polar orthorhombic (Pca21) ZrO2 with La on 6.25% of the cation sites and Nb on 6.25% of the cation sites, (001) film at 0% biaxial strain, one quasi-random Zr28La2Nb2O64 cell
functional: r2SCAN+rVV10
effective coordination number of O: 3.3
mean bond length of O: 2.143 Å

HfNBr2 adsorbed on Hf/N-terminated HfN(100)
functional: rev-vdW-DF2
remark: the program warned about an electronic state
net Bader charge on the adsorbate: -0.90 e
work function change on adsorption (one adsorbate per 1.03 nm²): 0.78 eV
highest harmonic wavenumber of the adsorbate: 764 cm-1

bare (110) face of tungsten, reaction HfCl4 → HfCl3* + Cl* at a full inhibitor layer of trimethoxy(propyl)silane (bound by Si(nPr)(OMe)3 → SiC5H13O2* + CH2O* + ½ H2; 2.0 per nm²), surface cell area 1.48 nm², p = 10 Pa
functional: transition-state theory on r2SCAN+rVV10
remark: not checked against measurements; a lower path may exist; from a constrained structure, not a true saddle; the inhibitors move aside, over an unknown barrier; the product can fall back, so it assumes a further step that takes 1 s; the top may be a constrained point on the way into the layer; with estimated vibrations
log10 of the net rate per site in s⁻¹, ignoring competing reactions (150 °C): -6.8
log10 of the net rate per site in s⁻¹, ignoring competing reactions (250 °C): -5.5
log10 of the net rate per site in s⁻¹, ignoring competing reactions (350 °C): -4.6

Ir in Fm-3m, free-standing 1.35 nm thick (100) film, 7 atomic layers, 300 K, current along [011]
functional: PBEsol + non-self-consistent spin-orbit coupling on rescaled r2SCAN geometries
remark: not checked against measurements
ballistic conductance per width: 24.6 G₀/nm
ballistic conductance per cross-sectional area: 1.42 ×10¹⁵ S/m²
ratio to the bulk's ballistic conductance per area: 0.732
ratio to the bulk's conductivity (at the same constant relaxation time): 0.574

InGaZnO4 in P2/m, Co on Ga's site, Ga and Zn ordered in rows, charge 0, spin 2, about Cs symmetry, nucleus: O with 1 Co at 1.98 Å and 3 In at 2.20 to 2.22 Å, 1.98 Å from the atom with the most spin
functional: PBEsol on HSE06 geometries
isotropic ¹⁷O hyperfine coupling a: -15.3 MHz
axial ¹⁷O hyperfine coupling b (A∥ = a + 2b): -3.27 MHz
quadrupole coupling eQVzz/h of ¹⁷O: -0.74 MHz
net spin on the atom (in its Voronoi cell): 0.134 electrons

SiH2(NMe2)2 adsorbed on Si(100)-(2×1), with one H on each dimer atom, molecular adsorbate, areal density 0.85 nm⁻²
functional: r2SCAN+rVV10
net Bader charge on the adsorbate: -0.01 e
vacuum level shift on adsorption: -0.30 eV

acetone adsorbed on α-cristobalite SiO2(101) with 2.4 OSiMe3 and 2.4 OH per nm², molecular adsorbate, areal density 0.61 nm⁻²
functional: HSE06-D3//r2SCAN+rVV10
remark: not checked against measurements; distant slab atoms move, so it may depend on the cell's size; one of several forms of this termination; at best metastable, as a reacted form is lower in r2SCAN+rVV10
adsorption energy (negative if bound): -0.62 eV

amorphous In-Ga-O with In:Ga = 3:1, O atom (of those within 4 Å) whose 1s level changes most at an O vacancy (charge 0)
functional: LAK with a full core hole on r2SCAN geometries
remark: such values missed their lab check; a learned potential made the glass; some sites may ionize in a larger cell; some sites aren't minima in HSE06; some sites include a lasting rearrangement of the glass
onset of the O K-edge absorption (where the cross-section reaches 0.25 Mb, with 1 eV broadening, calibrated to ZnO's measured peak, mean over 14 sites): 531.26 eV
onset of the O K-edge absorption (where the cross-section reaches 0.25 Mb, with 1 eV broadening, calibrated to ZnO's measured peak, lowest of 14 sites): 529.79 eV
onset of the O K-edge absorption (where the cross-section reaches 0.25 Mb, with 1 eV broadening, calibrated to ZnO's measured peak, highest of 14 sites): 531.93 eV
scatter (1σ) of the onset of the O K-edge absorption (over 14 sites): 0.54 eV
onset of the O K-edge absorption (where the cross-section reaches 0.25 Mb, with 1 eV broadening, calibrated to ZnO's measured peak, mean over the 5 sites where it's bonded to 2 In and 1 Ga): 531.61 eV
onset of the O K-edge absorption (where the cross-section reaches 0.25 Mb, with 1 eV broadening, calibrated to ZnO's measured peak, mean over the 4 sites where it's bonded to 3 In): 530.77 eV

amorphous In-Ga oxide (In:Ga = 1:1), In atom (bonded to 6 O; 3.71 Å from the defect) at an O vacancy holding one H (charge +1; as H on metal; the missing O was bonded to 1 In and 2 Ga; nearest metals Ga at 1.8 Å, Ga at 2.2 Å, In at 2.5 Å, Ga at 2.8 Å and In at 3.6 Å)
functional: HSE06 on r2SCAN geometries
remark: such values missed their lab check, which had only other elements; a learned potential made the glass
quadrupole coupling C_Q of ¹¹⁵In: 72 MHz

RuAl in Pm-3m, #221, Ru vacancy at the antiphase boundary on (112), fault vector 1/2[11-1], slid laterally off the ideal configuration
functional: PBEsol on r2SCAN geometries
remark: not checked against measurements; may be too low, as whole planes slid
segregation energy (on the site nearest the fault plane, negative if bound): -0.117 eV

clean GaN(0001)-2×2 with Ga adatoms, band of the bend of OH bonded to Ga (one mode per cell) at the reacting site after the step H2O(g) → OH* + H* (at an adatom and the nearest rest atom (bare Ga and bare Ga)), cell area 1.0 nm²
functional: r2SCAN+rVV10
remark: the product may have lower forms
harmonic wavenumber: 837 cm-1
harmonic wavenumber with D in place of H: 599 cm-1

a shorted capacitor of wurtzite AlN (0001) between Mo(110) electrodes, 6 cation planes thick, bcc Mo strained to fit the film, abrupt single-domain model, planes counted from the interface that the polarization points away from
functional: r2SCAN+rVV10
remark: not checked against measurements
mean cation Bader charge in cation plane 1: 2.38 e
mean cation Bader charge in cation plane 2: 2.39 e
mean cation Bader charge in cation plane 3: 2.39 e
mean cation Bader charge in cation plane 4: 2.39 e
mean cation Bader charge in cation plane 5: 2.39 e
mean cation Bader charge in cation plane 6: 2.14 e

ScAl7N8 in Cm, #8, H interstitial, ordered compound, μi set to the pure elements
functional: HSE
remark: a lower state may be missing; not checked against measurements
formation energy with Fermi level in mid gap: 0.83 eV
most stable charge with Fermi level in mid gap: 1 e
formation energy with Fermi level at valence band top (charge +1): -1.86 eV
formation energy with Fermi level at valence band top (charge -1): 4.79 eV

amorphous Ga-Zn-O with Ga:Zn = 5:1, Ga atom (neighbours O at 1.84, 1.86, 1.86 and 1.87 Å; nearest metal Zn at 2.82 Å; 5.17 Å from the defect) at an O vacancy holding one H (charge 0; as H on metal; the missing O was bonded to 3 Ga; nearest metals Ga at 1.7 Å, Ga at 2.2 Å, Ga at 2.4 Å, Ga at 3.1 Å and Zn at 3.5 Å)
functional: HSE06 on r2SCAN geometries
remark: not checked against measurements; a learned potential made the glass; this method's Ga and In couplings were 30 to 70% too small in two measured radicals; the isotropic part lacks core polarization; this form is never the stable one in HSE06
isotropic ⁶⁹Ga hyperfine coupling: 102 MHz
principal ⁶⁹Ga hyperfine value (smallest in size): 98.0 MHz
principal ⁶⁹Ga hyperfine value (middle in size): 99.0 MHz
principal ⁶⁹Ga hyperfine value (largest in size): 108 MHz

amorphous 10:1:1 indium-gallium-zinc oxide, O vacancy (charge +1; the missing O was bonded to 3 In; nearest metals In at 1.7 Å, In at 2.1 Å, In at 2.7 Å, In at 3.0 Å and In at 3.5 Å)
functional: HSE
remark: not checked against measurements; a learned potential made the glass; the structure isn't a minimum in HSE06
energy relative to the mean of the two neighbouring charge states (positive if this form is never stable): 0.87 eV

the gas-phase dissociative electron attachment e⁻ + MoH2Cl3 → MoHCl3⁻ + H
functional: ωB97M-V//ωB97X-D3(BJ)
remark: not checked against measurements
thermochemical threshold energy at 0 K: -0.70 eV